Q: What does transition-state theory on optB88-vdW//r²SCAN+rVV10 give for the reaction C2H5S* + H* → EtSH at a full inhibitor layer of ethanethiol (bound by EtSH + OH* → C2H5S* + H2O; 3.3 per nm²) on amorphous HfO2 with 6.7 OH per nm² (1.19 nm² cell) (remark: r2SCAN+rVV10 missed its lab check on layers' densities and losses; one patch of a glass that a learned potential made; the reference surface relaxed to a lower form)?
A: The log10 of the net rate per site in s⁻¹, ignoring competing reactions (150 °C) is -7.3, the log10 of the net rate per site in s⁻¹, ignoring competing reactions (250 °C) is -2.5, the log10 of the net rate per site in s⁻¹, ignoring competing reactions (350 °C) is 0.7 and the log10 of the net rate per site in s⁻¹, ignoring competing reactions (450 °C) is 3.0.

Q: What does PBEsol + non-self-consistent spin-orbit coupling on rescaled r²SCAN geometries give for a self-supporting film (orientation (110), thickness 1.09 nm) of Ir [Fm-3m] (8 layers of atoms, upper face decorated with ordered nitrogen adatoms (9.5 nm⁻²), J ∥ [1-10], T = 300 K) (remark: not checked against measurements; for the clean film: a lower magnetic state may have been missed; for the clean film: functionals differ widely on its moments)?
A: The ratio to the clean film's ballistic conductance (along the same crystal direction) is 0.988.

Task: estimate the r²SCAN-D4//ωB97X-D3(BJ) result for dissociative electron ionisation of an isolated SiHBrI2 molecule giving neutral SiHBrI, I⁺ and 2 outgoing electrons (remark: not checked against measurements).
Answer: thermochemical threshold energy at 0 K 13.28 eV

Q: What does PBEsol give for the Si adatom on Si-terminated fluorite CoSi2(111) (ideal cut, lowest-energy termination) (remark: not checked against measurements; its lowest form is Si on Co's site plus Co adatom; this ideal face wouldn't be stable in equilibrium)?
A: The effective formation energy (against the bulk, stoichiometric crystal at 300 °C) is -0.52 eV.

Task: estimate the HSE06 result for Ga-substituted wurtzite Al0.83Sc0.17N (8.33% cation-site substitution) (unstressed single-domain crystal, disorder represented by a single Al36Sc8Ga4N48 quasirandom cell) (remark: not checked against measurements).
Answer: piezoelectric constant e33 1.88 C/m², piezoelectric constant e31 -0.66 C/m², piezoelectric constant e15 -0.29 C/m² and piezoelectric constant e31,f of a clamped film -1.46 C/m²

Task: estimate the LC-ωPBE-D3(BJ)/SMD//B3LYP-D4 result for Ga–P bond cleavage in Ga(OH)2(H2O)-PH2 (a cluster model of GaP) by HF in aqueous solution (no further explicit waters, etchant at 1 mol/L, a path on which the metal first binds the new group) (remark: this method missed its lab check; the change with temperature is unreliable; the metal has fewer neighbors than in many solids, so may react far more easily than its film; the metal may hold too few waters; ωB97M-V's barriers on metals are below measured ones).
Answer: log10 of the Eyring rate per bond in s⁻¹ (80 °C, 1 mol/L of etchant) 3.1

Q: What does r²SCAN on r²SCAN+rVV10 geometries give for a Si atom (in Cl5Si2; bonded to 2 Cl and Si, and to 3 O of the surface) of reacted Si2Cl6 (split into Cl5Si2 (on Al and O) and Cl (on Al)) on bare α-Al2O3 (0001) substrate (adsorbed at a surface density of 0.73 × 10¹⁴ per cm²) (remark: other products may be lower)?
A: The Bader charge of Si (ground state) is 2.52 e, the Bader charge of Si (with the core hole, counting its charge) is 1.97 e and the adsorbate's gain of Bader electrons with the core hole (which overstates the charge transfer) is 0.49.

Q: What does r²SCAN+rVV10 give for one Ga atom on a perfect, vacancy-free 1T-ZrS2 ML sheet (freestanding) (at the site where it adsorbs) (remark: this method missed its lab check)?
A: The distance from the sheet's mid-plane is 3.16 Å.

Task: estimate the RPBE//rev-vdW-DF2 result for Ru(0001) with adsorbed HI (remark: the same calculation in rev-vdW-DF2 missed its lab check; some starts fell apart, so it may be short-lived).
Answer: adsorption energy (negative if bound) -0.17 eV

Task: estimate the PBEsol ΔSCF on r²SCAN+rVV10 geometries result for an O atom (in C10H10Co2O4; bonded to C, and to Rh of the surface) of reacted dicobalt hexacarbonyl tert-butylacetylene (split into C10H10Co2O4 (on Rh) and 2 × CO (on Rh)) on pristine Rh(111) (adsorbed at a surface density of 1.01 × 10¹⁴ per cm²) (remark: not checked against measurements; other products may be lower).
Answer: core-level O 1s binding-energy shift (relative to O bonded to C in gaseous CCTBA, after adding the adsorbate-free surface's work function) -3.36 eV

Q: What does r2SCAN give for substitutional F (F_Al) in the off-centre configuration in Al3Nb [I4/mmm] (Al 4d site, D0_22 structure) (remark: not checked against measurements)?
A: The formation energy relative to that of F's most stable site (extreme Al-rich limit, where a native defect costs no energy) is 3.89 eV, the formation energy relative to that of F's most stable site (extreme Nb-rich limit, where a native defect costs no energy) is 0.33 eV and the formation energy relative to that of F's most stable site (chemical potentials midway between their two extremes) is 1.71 eV.

Task: estimate the rev-vdW-DF2 result for N(CH3)3 adsorbed on Al-terminated RuAl(100).
Answer: shortest bond from adsorbate N to surface Al 2.26 Å and C-N bond length within the adsorbate 1.48 Å

Task: estimate the LAK on r²SCAN geometries result for an O atom (bonded to 1 In, 1 Ga and 2 Zn at 1.91 to 2.14 Å) in amorphous 3:1:2 indium-gallium-zinc oxide (sample 6, generated by quenching, no defect introduced) (remark: such values missed their lab check; a learned potential made the glass).
Answer: quadrupole coupling C_Q of ¹⁷O 2.95 MHz

Q: What does LAK on r²SCAN geometries give for an In atom (bonded to 4 O; to 5 O without the defect; 3.64 Å from the defect) at interstitial H (charge -1; as H on metal; nearest metals In at 1.8 Å, Zn at 1.8 Å, In at 3.0 Å, Zn at 3.1 Å and Zn at 3.2 Å) in amorphous 2:1:2 indium-gallium-zinc oxide (remark: such values missed their lab check, which had only other elements; a learned potential made the glass; usually not the lowest form at this charge)?
A: The quadrupole coupling C_Q of ¹¹⁵In is 193 MHz.

Task: estimate the r²SCAN+rVV10 result for a single Cu adatom on the Ta_0.75Zn_0.25 top layer of Ta(110) (remark: not checked against measurements; the added element's arrangement is assumed).
Answer: hopping diffusion barrier in the easiest direction 0.511 eV and barrier for exchange with a surface atom 0.870 eV

Task: estimate the scalar-relativistic r²SCAN result for the He–Na pair (neutral atoms, isolated) (screened-to-unscreened ratio of the internuclear potential, for the lowest state found) (remark: not checked against measurements).
Answer: screening function (1.2 Å apart) 0.0166, screening function (1.3 Å apart) 0.0119, screening function (1.4 Å apart) 0.00857, screening function (1.5 Å apart) 0.00629, screening function (1.6 Å apart) 0.00474 and screening function (1.8 Å apart) 0.00294

Q: What does B2GP-PLYP-D3(BJ)//ωB97X-D3(BJ) give for the gas-phase dissociative electron attachment e⁻ + MnO(OH)2 → MnO(OH) + OH⁻ (remark: not checked against measurements; spin-contaminated)?
A: The thermochemical threshold energy at 0 K is 0.92 eV.

Task: estimate the ωB97M-V//ωB97X-D3(BJ) result for gaseous Fe(acac)2 (name: bis(acetylacetonato)iron) (remark: not checked against measurements; spin-contaminated).
Answer: adiabatic electron affinity 0.08 eV

Q: What does r²SCAN + Boltzmann transport with a constant mean free path give for Zr5Ir3 [P63/mcm] (r2SCAN lattice parameters and atomic positions) (remark: this method missed its lab check; the bands' parts of the mean Hall coefficient nearly cancel, so unequal scattering could change even its sign; so anisotropic that a polycrystal's value can lie far from the mean)?
A: The apparent carrier density from the size of the mean Hall coefficient at 295 K is 1.72 ×10²² cm⁻³ and the Hall mobility at 295 K per nm of mean free path is 1.94 cm²/(V s).

Task: estimate the PBEsol on HSE06 geometries result for the model's only Si atom bonded to five O in the amorphous HfSiO4 in a stack of HfSiO4 on Si(001) (remark: atoms' shifts narrowly missed their lab check; one small model of the interface; the frozen core made Si's shifts 12% too large in test molecules; includes this model's interface dipole).
Answer: initial-state Si 2p binding-energy shift (relative to the mean line inside the Si) 1.66 eV

Q: What does r2SCAN give for a Si dangling bond back-bonded to three Si atoms near the Al2O3/Si(001) interface (0.9 Å into the Si from interface 1, the upper (001) face of Si against Al2O3, total charge +1, reaction: Si-H + H in a bond of the channel → bare Si + H2) (remark: one path at one site in one model; an end point may not be fully relaxed; more than one step, with one saddle converged; the path dips below its start; the path dips below its end; only H's modes are counted; the same calculation in HSE06 missed its lab check)?
A: The zero-point correction to the forward barrier (with hydrogen) is -0.062 eV, the zero-point correction to the forward barrier (with deuterium) is -0.044 eV, the zero-point correction to the reverse barrier (with hydrogen) is -0.033 eV, the zero-point correction to the reverse barrier (with deuterium) is -0.023 eV, the zero-point correction to the reaction energy (with hydrogen) is -0.030 eV and the zero-point correction to the reaction energy (with deuterium) is -0.021 eV.

Q: What does PBE0-D3(BJ) give for the gas-phase reaction GaH2F → GaHF + H (remark: not checked against measurements)?
A: The bond dissociation enthalpy at 298 K is 315.5 kJ/mol and the reaction entropy at 298 K and 1 bar is 121 J/(mol K).

Task: estimate the harmonic transition-state theory on RPBE//rev-vdW-DF2 result for the reaction Mo(N(CH3)2)3* → Mo(N(CH3)2)2* + N(CH3)2* on Mo/N-terminated β-Mo2N(001) (remark: the program warned about an electronic state).
Answer: log10 of the forward rate constant in s⁻¹ (200 °C) 4.6, log10 of the forward rate constant in s⁻¹ (300 °C) 6.1, log10 of the forward rate constant in s⁻¹ (400 °C) 7.2 and log10 of the backward rate constant in s⁻¹ (300 °C, per site at unit coverages) 9.6

Q: What does transition-state theory on r²SCAN+rVV10 give for the reaction [C6H5N]H* + MoO2Cl2 → [C6H5N]MoO2Cl* + HCl at a full inhibitor layer of aniline (bound by aniline + OH* → C6H6N* + H2O; 3.4 per nm²) on a-SiO2 with an OH site density of 4.1 sites/nm² (in-plane cell area 1.45 nm², pressure of the gas 10 Pa) (remark: not checked against measurements; one patch of a glass that a learned potential made; the slab has a lower form; with estimated vibrations)?
A: The log10 of the net rate per site in s⁻¹, ignoring competing reactions (250 °C) is -11.7, the log10 of the net rate per site in s⁻¹, ignoring competing reactions (400 °C) is -9.2 and the log10 of the net rate per site in s⁻¹, ignoring competing reactions (550 °C) is -7.5.